Calculated properties

AlB2N3 [P63/mcm], two-dimensional crystal, 3 ML
functional: hybrid DFT (HSE06)
calculated E_g: 4.58 eV

Mg3Sn5O8 [P4mm]
functional: RS-DDH
calculated E_g: 2.04 eV

ZnGeN2 [I-42d], (110) surface, 8.0 Å film
functional: hybrid DFT (HSE06)
calculated E_g: 2.63 eV
experimental value: bulk ZnGeN2 (orthorhombic, Pna21): band gap 3.3 eV (direct)

(0 1 0) Zr2CoSi surface [Pmc21], film thickness 5.3 Å
functional: DFT-PBEsol
calculated E_g: 0.00 eV

Sc4Au2CuGa [R-3m]
functional: hybrid DFT (HSE06)
calculated E_g: 0.00 eV

ordered CdS0.25Se0.75 [Amm2]
functional: hybrid DFT (HSE06)
calculated E_g: 1.57 eV

TiTa4C4 [I4/m]
functional: HISS+SOC
calculated E_g: 0.00 eV

vacancy-ordered double perovskite Cs2HfBr6 [Fm-3m], (111) surface, 6.2 Å film
functional: hybrid DFT (HSE06)
calculated E_g: 4.68 eV